Computed values

Q: What does r²SCAN give for a (011̄8)-oriented surface of As1 Te3 Y4 (space group R3̄m)?
A: The r2SCAN energy change on adsorption of H₂ without dissociation is -0.17 eV.

Q: What does r²SCAN give for a (001)-oriented surface of Si1 W1 (space group P4/nmm)?
A: The E_ads(O) from r2SCAN is -0.42 eV, the E_ads(C) from r2SCAN is 1.55 eV and the r2SCAN adsorption energy of C relative to that of O is 1.969 eV.

Q: What does r²SCAN give for strontium zinc oxide (space group Pnma)?
A: The Eb (hydrogenic donor) is 36.3 meV, the orbit radius of a donor electron in the hydrogenic model is 15.1 Å and the static dielectric constant for point-charge screening is 13.0.

Task: estimate the r²SCAN result for Al4 La1 Mg8 (space group I4/mmm).
Answer: mass density 2.64 g/cm3, energy above the lowest-energy combination of other phases 27 meV per atom, cohesive energy 2.59 eV atom⁻¹ and DOS at the Fermi level 0.38 per eV per atom